rs-ZnO with 25 cation% Na and 25 cation% Ga, fully relaxed, single Zn24Na12Ga12O48 SQS | r²SCAN+rVV10 (remark: this method missed its lab check) | energy relative to the wurtzite-type (B4) structure -57.6 meV per formula unit
rs-GaN with 25 cation% Ca and 25 cation% Zr, fully relaxed, single Ga24Ca12Zr12N48 SQS | DFT (PBEsol) (remark: the same calculation in r2SCAN+rVV10 missed its lab check) | energy relative to the wurtzite-type (B4) structure 121.5 meV per formula unit
layered hexagonal (held flat) AlN with Zn on 25% of the cation sites and Ti on 25% of the cation sites, stress-free, one quasi-random Al24Zn12Ti12N48 cell | r²SCAN+rVV10 (remark: not checked against measurements) | energy relative to the wurtzite-type (B4) structure 113.1 meV per formula unit
NaCl-type Al0.75Sc0.25N with Gd substituting 4.17% of the cations, fully relaxed, single Al34Sc12Gd2N48 SQS | DFT (r2SCAN) (remark: the same calculation in r2SCAN+rVV10 missed its lab check) | energy relative to the wurtzite-type (B4) structure 262.6 meV per formula unit
NaCl-type GaN with Lu substituting 25% of the cations, fully relaxed, single Ga36Lu12N48 SQS | DFT (PBEsol) (remark: the same calculation in r2SCAN+rVV10 missed its lab check) | energy relative to the wurtzite-type (B4) structure 493.1 meV per formula unit
cubic (zinc blende) Al0.75Sc0.25N with 18.8 cation% substitutional Zn and compensating N vacancies (6.25% of N sites), fully relaxed, single Al27Sc12Zn9N45 SQS | DFT (PBEsol) (remark: not checked against measurements) | energy relative to the wurtzite-type (B4) structure 86.2 meV per formula unit
zincblende ZnO with 50% Mg cation substitution, fully relaxed, single Zn24Mg24O48 SQS | r²SCAN+rVV10 (remark: not checked against measurements) | energy relative to the wurtzite-type (B4) structure 36.5 meV per formula unit
NaCl-type Al0.75Sc0.25N with In substituting 12.5% of the cations, fully relaxed, single Al30Sc12In6N48 SQS | r²SCAN+rVV10 (remark: this method missed its lab check) | energy relative to the wurtzite-type (B4) structure 232.5 meV per formula unit
rs-GaN with 25 cation% Zn and 25 cation% Ti, fully relaxed, single Ga24Zn12Ti12N48 SQS | r²SCAN+rVV10 (remark: this method missed its lab check) | energy relative to the wurtzite-type (B4) structure 445.7 meV per formula unit
layered hexagonal phase of Al0.67Sc0.33N with a boron cation fraction of 4.17%, constrained to stay flat, fully relaxed, single Al30Sc16B2N48 SQS | r²SCAN+rVV10 (remark: not checked against measurements) | energy relative to the wurtzite-type (B4) structure 111.5 meV per formula unit
zincblende Ga0.75Sc0.25N with 8.33% Lu cation substitution, fully relaxed, single Ga32Sc12Lu4N48 SQS | DFT (LDA) (remark: not checked against measurements) | energy relative to the wurtzite-type (B4) structure 63.1 meV per formula unit
rs-GaN with 25 cation% Mg and 25 cation% Si, fully relaxed, single Ga24Mg12Si12N48 SQS | r²SCAN+rVV10 (remark: this method missed its lab check) | energy relative to the wurtzite-type (B4) structure 593.3 meV per formula unit